Calculated properties

compound	system	theory	remark	O K-edge absorption onset at a cross section of 0.25 Mb [eV]	center of gravity of the O K-edge absorption from 528 to 548 eV [eV]	1st peak energy in O K-XANES (of 3 peaks) [eV]	absorption peak position E_peak at the O K edge (peak 2 of 3) [eV]	photon energy at the 3rd of 3 O K-edge absorption maxima [eV]
low-density non-crystalline InGaZnO4 (mass density 5.24 g/cm³)	O atom (neighbours Ga at 1.85 Å (which has 4 O), In at 2.02 Å (5 O), In at 2.08 Å (5 O)), defect-free, quenched sample 6, 1 eV broadening, energy scale calibrated to ZnO's measured peak	r2SCAN with a full core hole	such values missed their lab check; a learned potential made the glass	531.76	538.52	532.9	535.8	538.5